Computed values

Gallium incorporated on the hafnium sublattice neighboring tungsten incorporated on the hafnium sublattice in ordered Hf0.5Zr0.5O2 in Pc (polar orthorhombic phase, Hf and Zr in alternate (001) planes, charge -1, spin 1, about C1 symmetry, nucleus: O with 1 W at 2.05 Å, 1 Hf at 2.11 Å and 1 Zr at 2.15 Å, 2.05 Å from the atom with the most spin) was studied in r2SCAN on HSE06 geometries, where its oxygen-17 quadrupole coupling constant (QCC) equals 2.52 MHz and its integrated spin magnetization in the atom's Voronoi volume equals 0.079 electrons.
Titanium incorporated on the hafnium sublattice neighboring the oxygen vacancy in zircon-type hafnium orthosilicate (charge +1, spin 1/2, about Cs symmetry, nucleus: O with 1 Si at 1.62 Å, 1 Hf at 2.09 Å and 1 Ti at 2.16 Å, 2.16 Å from the atom with the most spin, mean of 2 alike) was studied in DFT-HSE06 (remark: the sign means little, as η is near 1), where its oxygen-17 quadrupole coupling constant (QCC) equals -2.78 MHz and its η_Q equals 0.90.
F on O's site next to P on Si's site in ZrSiO4 in I41/amd (charge +1, spin 1/2, about Cs symmetry, nucleus: O with 1 Si at 1.64 Å and 2 Zr at 2.15 to 2.29 Å, 2.79 Å from the atom with the most spin, mean of 2 alike) was studied in r2SCAN on HSE06 geometries (remark: this charge is never the stable one), where its oxygen-17 quadrupole coupling constant (QCC) equals -2.50 MHz and its integrated spin magnetization in the atom's Voronoi volume equals 0.053 electrons.
Within r2SCAN on HSE06 geometries, osmium incorporated on the titanium sublattice in rutile (titania) (charge +3, spin 1/2, about D2h symmetry, nucleus: O with 3 Ti at 1.93 to 2.00 Å, 3.5 Å from the atom with the most spin, mean of 4 alike) (remark: the sign means little, as η is near 1) is found to have an oxygen-17 quadrupole coupling constant (QCC) of 1.18 MHz.
Niobium incorporated on the zirconium sublattice neighboring an interstitial fluorine atom in monoclinic zirconium oxide in P21/c (charge +1, spin 1/2, about C1 symmetry, nucleus: O with 3 Zr at 2.07 to 2.17 Å and 1 O at 2.25 Å, 2.25 Å from the atom with the most spin) was studied in r2SCAN on HSE06 geometries (remark: a lower, rearranged state exists), where its oxygen-17 quadrupole coupling constant (QCC) equals -2.64 MHz and its integrated spin magnetization in the atom's Voronoi volume equals 0.195 electrons.
Within DD-PBE0 on HSE06 geometries, titanium incorporated on the hafnium sublattice neighboring the oxygen vacancy in ferroelectric orthorhombic hafnium dioxide (charge -2, spin 1, on the O site with 4 Hf at a mean 2.18 Å, about C1 symmetry, nucleus: O with 2 Hf at 2.04 Å and 1 Ti at 2.19 Å, 2.19 Å from the atom with the most spin) (remark: the electron may be partly the host's own; the sign means little, as η is near 1) is found to have an oxygen-17 quadrupole coupling constant (QCC) of -1.23 MHz.
Si on Al's site next to interstitial H in θ-Al2O3 in C2/m (charge +1, spin 1/2, on the Al site with 4 O at a mean 1.77 Å, about C1 symmetry, nucleus: O with 1 Si at 1.66 Å and 2 Al at 1.91 to 1.96 Å, 2.16 Å from the atom with the most spin) was studied in DFT-HSE06 (remark: this charge is never the stable one; the sign means little, as η is near 1), where its oxygen-17 quadrupole coupling constant (QCC) equals -3.99 MHz and its η_Q equals 0.94.
Sulfur incorporated on the oxygen sublattice in rock salt magnesia (charge +1, spin 1/2, about D2h symmetry, nucleus: O with 6 Mg at 2.08 to 2.11 Å, 5.93 Å from the atom with the most spin, mean of 2 alike) was studied in r2SCAN on HSE06 geometries, where its oxygen-17 quadrupole coupling constant (QCC) equals -0.38 MHz and its integrated spin magnetization in the atom's Voronoi volume equals 0.014 electrons.
Zirconium incorporated on the silicon sublattice neighboring an interstitial potassium atom in quartz (silicon dioxide) in P3221 (charge 0, spin 1/2, about C1 symmetry, nucleus: O with 2 Si at 1.62 Å, 3.31 Å from the atom with the most spin) was studied in r2SCAN on HSE06 geometries (remark: this charge is never the stable one), where its oxygen-17 quadrupole coupling constant (QCC) equals -5.11 MHz and its integrated spin magnetization in the atom's Voronoi volume equals 0.017 electrons.
The oxygen vacancy neighboring the oxygen vacancy in beta-gallia (charge +1, spin 1/2, on the O site with 3 Ga at a mean 1.91 Å and the O site with 3 Ga at a mean 1.87 Å, about C1 symmetry, nucleus: O with 3 Ga at 1.85 to 1.95 Å, 1.9 Å from the atom with the most spin) was studied in r2SCAN on HSE06 geometries (remark: this charge is never the stable one), where its oxygen-17 quadrupole coupling constant (QCC) equals 6.72 MHz and its integrated spin magnetization in the atom's Voronoi volume equals 0.040 electrons.
Copper incorporated on the zinc sublattice neighboring lithium incorporated on the zinc sublattice in wurtzite zinc(II) oxide (charge -1, spin 1/2, about Cs symmetry, nucleus: O with 3 Zn at 1.96 to 1.97 Å and 1 Cu at 2.01 Å, 2.01 Å from the atom with the most spin, mean of 2 alike) was studied in r2SCAN on HSE06 geometries (remark: the sign means little, as η is near 1), where its oxygen-17 quadrupole coupling constant (QCC) equals 0.68 MHz.
Aluminum incorporated on the germanium sublattice neighboring yttrium incorporated on the germanium sublattice in alpha-quartz germanium oxide (charge -1, spin 1/2, about C1 symmetry, nucleus: O with 1 Al at 1.81 Å and 1 Y at 2.22 Å, with the most spin) was studied in r2SCAN on HSE06 geometries, where its oxygen-17 quadrupole coupling constant (QCC) equals -14.9 MHz and its integrated spin magnetization in the atom's Voronoi volume equals 0.838 electrons.
Fluorine incorporated on the oxygen sublattice neighboring the yttrium vacancy in cubic yttrium(III) oxide (charge -1, spin 1/2, on the Y site with 6 O at a mean 2.28 Å, about C1 symmetry, nucleus: O with 3 Y at 2.28 to 2.40 Å, with the most spin) was studied in r2SCAN on HSE06 geometries (remark: this charge is never the stable one), where its oxygen-17 quadrupole coupling constant (QCC) equals -14.2 MHz and its integrated spin magnetization in the atom's Voronoi volume equals 0.788 electrons.